Crystal, Space group, Case, Method, Result
YSc2InN4, "I-4m2, No. 119", +1.5% (001) biaxial strain, r²SCAN+D3(BJ), volume 12.7 Å3/atom
Ge2Si3, C2/m, -2% biaxial strain in the (001) plane, TASK, theoretical bandgap 0.74 eV